Calculated properties

At the PBEsol level, CdHgOSe in P3m1, trigonal shows a density of 7.696 g/cm³, a mean distance to the nearest neighbour of 2.341 Å, a lattice constant a of 3.901 Å, a lattice constant c of 6.680 Å and a mean distance from the Cd site to its 3 nearest neighbours of 2.303 Å. According to PBE, Be2TeSe in P-4m2 has a volume of 20.0 Å³ per atom. At the PBE level, In2NP in P3m1 shows a calculated band gap of 0.00 eV. According to rev-vdW-DF2, PbSi₂S in Cm, monoclinic (under 1.5 GPa pressure) has a density of states within about 0.4 eV of the Fermi level of 0.312 states/eV per atom. At the LDA level, thortveitite-type In₂Si₂O₇ (uniaxially strained by +1.2% along [100]) shows a calculated band gap of 2.80 eV. According to PBEsol, zirconium titanium nitride (Zr₂TiN) in P6₃/mmc, hexagonal has a volume of 16.4 Å³ per atom. According to r2SCAN, barium titanium tin oxide (Ba₃Ti₂SnO₉) in Cmmm, orthorhombic (+2.4% strain along the [100] axis, no transverse cell relaxation) (remark: doubtful) has a hole mass (harmonic mean over directions) of 1.274 m_e. At the PBE level, BiScO₂Te in I4mm, tetragonal shows a volume of 18.7 Å³ per atom. According to GLLB-SC, barium calcium titanium oxide (BaCaTi₂O₆) in P4/mmm, tetragonal (remark: doubtful) has a hole mass (harmonic mean over directions) of 1.365 m_e. According to PBEsol, Mo3Al8 in C2/m (-3% uniaxial strain along [010], other dimensions held) has a density of states within about 0.4 eV of the Fermi level of 0.215 states/eV per atom, an energy relative to the unstrained cell of 11.46 meV/atom and a uniaxial stress, positive in tension of -8.467 GPa. At the rev-vdW-DF2 level, platinum nickel telluride (Pt₃NiTe₄) in R3m, rhombohedral shows a volume of 22.3 Å³ per atom. At the rev-vdW-DF2 level, yttrium aluminum nitride (YAlN₂) in R3̄m, rhombohedral shows a lowest optical phonon at the zone centre (negative if imaginary) of 159.0 cm⁻¹. According to GFN1-xTB (tight binding), SiC₃ in Imm2, orthorhombic (uniaxially strained by +3% along [100]) has a volume of 8.5 Å³ per atom. According to PBEsol, hexagonal close-packed Os (uniaxially strained by +2% along [112̄0]) (remark: without LO-TO splitting) has a top optical phonon of 222 cm⁻¹. At the PBEsol level, NbMnCoAl intermetallic in F4̄3m, cubic (-1.5% biaxial strain parallel to (001)) (remark: without LO-TO splitting) shows a top optical phonon of 355 cm⁻¹. According to CHGNet 0.3.0 (machine-learned potential), Ir3VO6 in R3 has an elastic constant C44 of 66.08 GPa, a Poisson's ratio (Hill average) of 0.401, a longitudinal speed of sound in a polycrystal of 4.629 km/s, a transverse speed of sound in a polycrystal of 1.885 km/s and an elastic Debye temperature of 286.3 K. At the PBEsol level, Ga₂In₂As₃Sb in P3m1, trigonal shows a lattice constant a of 4.215 Å, a lattice constant c of 14.01 Å, a density of 5.512 g/cm³ and a mean distance to the nearest neighbour of 2.566 Å. According to r2SCAN, sodium sulfide (NaS) in P6₃/mmc, hexagonal has a density of states within about 0.2 eV of the Fermi level of 1.939 states/eV per atom, a mean Fermi velocity of 1.272 10⁵ m/s and an energy relative to the P-62m structure of 675.5 meV/atom. At the r2SCAN level, calcium manganese oxide (CaMnO₂) in I4₁/amd, tetragonal shows a net moment of 0.00 μB per atom. According to HSE06@PBE, Hf2ZrGeO8 in C2/m has a calculated smallest direct gap of 3.506 eV. According to PBE, GeSiO₄ in P2₁/c, monoclinic has a volume of 8.9 Å³ per atom. According to PBEsol, NbMoRu2 in P4/mmm has a lattice constant a of 2.843 Å, a lattice constant c of 7.379 Å, a density of 10.88 g/cm³, a mean distance to the nearest neighbour of 2.698 Å, a shortest distance from Ru to its first shell of neighbours of 2.666 Å and a longest distance from Ru to its first shell of neighbours of 2.843 Å. According to PET-MAD-S 1.6 (machine-learned potential), tantalum tungsten titanium carbide (Ta₄WTiC₆) in C2/m, monoclinic (-2.4% biaxial strain parallel to (100)) has a volume of 10.5 Å³ per atom. At the PBE level, cesium rubidium bromide (Cs₅RbBr₆) in P2/m, monoclinic (uniaxially strained by -1.6% along [100]) shows a lattice constant a of 9.597 Å, a lattice constant b of 4.369 Å, a lattice constant c of 12.43 Å, a density of 4.129 g/cm³, a mean distance to the nearest neighbour of 3.720 Å and a shortest distance from Br to its first shell of neighbours of 3.675 Å.